2H-MoSe2 (P63/mmc) with V on 12.5% of the Mo sites (2.0×10²¹ cm⁻³), bulk layered crystal, periodic array of neutral dopants, at the undoped r2SCAN+rVV10 lattice, no spin-orbit coupling / TASK on r²SCAN+rVV10 geometries (remark: not checked against measurements) / mean energy of the majority-spin V d level in the conduction band (above the valence band edge) 1.38 eV / bottom of the majority-spin V d level in the conduction band (above the valence band edge) 0.860 eV / top of the majority-spin V d level in the conduction band (above the valence band edge) 2.26 eV / filling of the majority-spin V d level in the conduction band 0.0 % / share on V of the majority-spin V d level in the conduction band 42 %